SiO2(101) (α-cristobalite, OSiMe3: 2.4 nm⁻², OH: 2.4 nm⁻²), C atom (in a molecule with no bond to the surface; bonded to H, O and 2 C) of intact adsorbed iPrOH, surface coverage 0.61 nm⁻² / HSE06 ΔSCF on r2SCAN+rVV10 geometries (remark: its lab check passed, but had no case like this; one of several forms of this termination) / core-level C 1s binding energy (from the vacuum level of the adsorbate-free surface, calibrated to one measured line) 291.38 eV
OH-terminated m-HfO2(-111) (terminal OH: 2.3 nm⁻², bridging OH: 2.3 nm⁻²), C atom (bonded to H and 2 C; one of 5 alike) of intact adsorbed aniline, surface coverage 0.76 nm⁻² / HSE06 ΔSCF on r2SCAN+rVV10 geometries (remark: its lab check passed, but had no case like this) / core-level C 1s binding energy (from the vacuum level of the adsorbate-free surface, calibrated to one measured line) 289.94 eV
0.25 ML O(hcp)/Ru(0001)-(2×2), C atom (bonded to 3 H and C; one of 3 alike) of intact adsorbed tBuNH2, surface coverage 0.99 nm⁻² / r2SCAN ΔSCF on r2SCAN+rVV10 geometries (remark: its lab check passed, but had no case like this; the hole is probably overscreened in this small cell) / core-level C 1s binding energy (from the Fermi level, calibrated to one measured line) 284.56 eV
bare Mo(110), C atom (bonded to 2 H and 2 C; one of 2 alike) of intact adsorbed BuSH, coverage 0.89 per nm² / RPBE ΔSCF on r2SCAN+rVV10 geometries (remark: its lab check passed, but had no case like this; at best metastable, as a reacted form is lower; the hole is probably overscreened in this small cell; a charge-transfer final state, so the main line may lie higher) / core-level C 1s binding energy (from the Fermi level, calibrated to one measured line) 285.20 eV